Computed values

compound	symmetry	case	method	remark	result
As1 Pt1	#164	interstitial Ga (Gaᵢ)	r²SCAN	-	binding energy Eb of one inserted Ga atom -0.31 eV; volume occupied by a single inserted Ga atom 7.0 Å^3; M_tot(host cell + one Ga atom) − M_tot(host cell) 0.00 μB
Ba4AlSi3	Pmm2	interstitial Ga	r²SCAN	with one Si atom pushed out of its site, with the framework broken	binding energy Eb of one inserted Ga atom -0.41 eV
Al4 C5 Hf2	#166	interstitial Ga (Gaᵢ)	r²SCAN	with one Al atom pushed out of its site, with the framework broken	binding energy Eb of one inserted Ga atom -1.34 eV
CaF2-type cobalt disilicide	-	interstitial Ga (Gaᵢ)	r²SCAN	with one Co atom pushed out of its site, with the framework broken	binding energy Eb of one inserted Ga atom -1.77 eV
Sc8C4N	R-3m	interstitial Ga	r²SCAN	-	binding energy Eb of one inserted Ga atom -1.03 eV; volume occupied by a single inserted Ga atom 18.2 Å^3; M_tot(host cell + one Ga atom) − M_tot(host cell) -2.74 μB
Al1 Ga2 Ge5 Ti4	#119	Ga interstitial (Gaᵢ)	r²SCAN	with one Al atom pushed out of its site, with the framework broken	binding energy Eb of one inserted Ga atom -2.05 eV
Mn1 Na2 O8 Sr1 V2	#14	interstitial Ga (Gaᵢ)	r²SCAN+U	with the framework broken	binding energy Eb of one inserted Ga atom -2.61 eV
In1 Ir2 O6	#11	interstitial Ga (Gaᵢ)	r²SCAN	may include the filling of a band	binding energy Eb of one inserted Ga atom 1.61 eV
As4 Ni8 Pd3	#225	interstitial Ga (Gaᵢ)	r²SCAN	with the framework broken	binding energy Eb of one inserted Ga atom -2.27 eV